cubic diamond (carbon), +1% (001) biaxial strain
functional: PBEsol+D3(BJ)
lowest zone-centre optic mode frequency (negative when imaginary): 1295 cm-1
direction-averaged optical dielectric constant: 5.855
long-wavelength index of refraction (isotropic average): 2.420
optical birefringence (extraordinary minus ordinary): -0.029
experiment: unstrained C (diamond, Fd-3m): electronic permittivity = 5.7 (from n squared), refractive index = 2.42 (average index); unstrained C (graphite, P63/mmc): size of the birefringence = 0.5 (single crystal)

Hf2SrCaO6 in Pmm2, No. 25
functional: GGA-PBE
CBM effective mass: 0.65 m_e

PtVSe4 in C2/m, No. 12, -2.4% (100) biaxial strain
functional: PBE+D3(BJ)
maximum first-shell V–neighbour separation r_max: 2.498 Å
relative change in the (100) interplanar spacing: 2.937 %

CoMnPI in P3m1, No. 156
functional: GGA-PBE
near-Fermi-level density of states (DOS, window half-width ≈ 0.2 eV): 0.661 states/eV per atom
average Fermi velocity: 2.842 10⁵ m/s
spin polarization near the Fermi level: 11.88 %
largest single-site spin moment (m_max): 3.717 μ_B

Al3BP4 in R3m, No. 160, same cell size and shape as Al3BAs4
functional: GGA-PBEsol
CBM effective mass: 0.18 m_e

Ga4In4S3Se5 in P3m1, No. 156, shear strain of +2.25% between the [1-100] and [0001] directions
functional: HSE06@PBE
calculated minimum direct band gap: 1.229 eV

cubic tungstic oxide, -1.5% (001) biaxial strain
functional: GGA-PBEsol
mass per unit volume: 7.242 g cm⁻³
avg. NN distance rNN: 1.877 Å
shortest bond length from O to its first coordination sphere: 1.869 Å
maximum first-shell O–neighbour separation r_max: 1.902 Å
relative change in the (001) interplanar spacing: 0.216 %
experiment: unstrained WO3 (P21/c): density = 7.16 g/cm³ (crystalline, approximate)

Sn4S5SeTe2 in Cm, No. 8, +3% (010) biaxial strain
functional: GGA-PBE
cell volume per atom: 29.0 Å^3/atom